| Compound | Space group | Theory | Result | experiment |
|---|---|---|---|---|
| RuCu7Bi7NaO8Se8 | Pm, monoclinic | r2SCAN | crystal density 8.14 g/cc; decomposition energy ΔEd (compound minus competing phases) 32 meV atom⁻¹; cohesion energy 3.66 eV atom⁻¹ | - |
| CsHf6Si6Sb4Te2 | I4/mmm | r2SCAN+rVV10 | crystal density 8.61 g/cc; cohesion energy 5.20 eV atom⁻¹; Fermi-level density of states 0.269 per eV per atom | - |
| Hf7Nb2N9 | Fm-3m | PBEsol | crystal density 12.84 g/cc; decomposition energy ΔEd (compound minus competing phases) 42 meV atom⁻¹; Fermi-level density of states 0.35 per eV per atom | - |
| Sr2BN2F | Pnma, orthorhombic | r2SCAN | crystal density 3.89 g/cc; decomposition energy ΔEd (compound minus competing phases) 40 meV atom⁻¹; cohesion energy 5.37 eV atom⁻¹ | Sr2BN2F (orthorhombic): density = 3.933 g/cm³ (X-ray density) |
| CaScMg7Sn intermetallic | Cmcm, orthorhombic | r2SCAN | crystal density 2.55 g/cc; decomposition energy ΔEd (compound minus competing phases) 33 meV atom⁻¹; cohesion energy 2.32 eV atom⁻¹; Fermi-level density of states 0.43 per eV per atom | - |
| Mg3Pt17Ga4 intermetallic | Pmmm, orthorhombic | r2SCAN | crystal density 16.91 g/cc; decomposition energy ΔEd (compound minus competing phases) 28 meV atom⁻¹; cohesion energy 5.29 eV atom⁻¹; Fermi-level density of states 0.53 per eV per atom | - |
| lead gallium fluoride PbGaF7 | Imma, orthorhombic | SCAN | crystal density 4.81 g/cc | - |
| lead titanium oxide Pb3TiO6 | Cc, monoclinic | r2SCAN+rVV10 | crystal density 8.12 g/cc; cohesion energy 4.93 eV atom⁻¹ | - |